Simulation summary

[r2SCAN] Tl₃Ho (Pm3̄m): CIE L* = 89, a* value = 1, CIELAB b* (+ yellow, − blue) = 6, CIE 1976 a,b chroma = 6
[r2SCAN] Ir₂W (Pnma): CIE L* = 81, a* value = 0.00, CIELAB b* (+ yellow, − blue) = -2, CIE 1976 a,b chroma = 2
[r2SCAN] Rh₄Y₃B₄C₃ (I4/mmm): CIE L* = 74, a* value = 1, CIELAB b* (+ yellow, − blue) = 1, CIE 1976 a,b chroma = 1
[r2SCAN] In₆Au₄Rb (P6̄m2): CIE L* = 87, a* value = 2, CIELAB b* (+ yellow, − blue) = 0.00, CIE 1976 a,b chroma = 2